Calculated properties

- TaMnB4 [P6/mmm]: DFT (LDA) density of states within about 0.4 eV of the Fermi level 0.338 states/eV per atom, largest spin moment on one atom 2.108 μB
- Cs2OsCl5Br [I4mm], I_Br center, 1 in 4: r2SCAN+D3(BJ)-ATM (remark: doubtful: the cells may differ in a second way, such as a distortion that only some of them made, so their differences needn't come from the stated change) density of states within about 0.4 eV of the Fermi level 0.314 states/eV per atom, spin polarisation near the Fermi level -97.45 %
- Hf5Ru6Sn [Immm]: N12 density of states within about 0.4 eV of the Fermi level 0.245 states/eV per atom
- HfTi3Si4 [Pmc21]: DFT-HSE06 density of states within about 0.4 eV of the Fermi level 0.253 states/eV per atom
- Be3Nb [R-3m]: DFT-PBEsol density of states within about 0.4 eV of the Fermi level 0.332 states/eV per atom
- Au8In [I4/mmm]: DFT-PBEsol density of states within about 0.4 eV of the Fermi level 0.318 states/eV per atom, highest zone-centre vibration of the computed cell 138.3 cm⁻¹
- Ba3Pb5 [Cmcm]: SG4 density of states within about 0.4 eV of the Fermi level 0.508 states/eV per atom
- Ba3NbTi2O9 [P-3m1], neutral V_O center (next to 1 Nb and 1 Ti), 30-atom cell: MS1 density of states within about 0.4 eV of the Fermi level 0.284 states/eV per atom
- Cu15In4 [P4/mmm], Pt_Cu center (site 2 of 6), 6.67% Pt: HISS density of states within about 0.4 eV of the Fermi level 0.231 states/eV per atom
- AgInGa2 [P4/mmm]: DFT-HSE06 density of states within about 0.4 eV of the Fermi level 0.324 states/eV per atom
- ZrPtSe2Te2 [P3m1], Bi_Se center (next to 3 Zr), 1 in 8: r2SCAN+D3(BJ) density of states within about 0.4 eV of the Fermi level 0.215 states/eV per atom
- LaRhNiGa2 [P4/nmm]: DFT-PBEsol density of states within about 0.4 eV of the Fermi level 0.598 states/eV per atom
- TiTa4 [R-3m]: DFT-PBEsol density of states within about 0.4 eV of the Fermi level 1.477 states/eV per atom
- MoSiC2 [P-4m2], neutral V_C center, 32-atom cell: DFT-r2SCAN density of states within about 0.4 eV of the Fermi level 0.574 states/eV per atom
- YAu2Si2 [I4/mmm], In_Si center, 1 in 10: HSE12 density of states within about 0.4 eV of the Fermi level 0.207 states/eV per atom
- Y2Rh5As2 [P4/mmm], Ag_Rh center (14-fold site), 1 in 20: DFT-r2SCAN density of states within about 0.4 eV of the Fermi level 0.442 states/eV per atom